hexagonal La2O3 (P-3m1), Sr on La's site next to a vacancy of O, charge 0, spin 1/2, on the O site with 6 La at a mean 2.73 Å, about Cs symmetry, nucleus: La with 7 O at 2.35 to 2.73 Å, 5.52 Å from the atom with the most spin
functional: r2SCAN on HSE06 geometries
remark: the isotropic part lacks core polarization
¹³⁹La Fermi contact hyperfine coupling: 9.97 MHz
¹³⁹La dipolar hyperfine term A<sub>dip</sub> (A∥ = A<sub>iso</sub> + 2A_dip): 0.15 MHz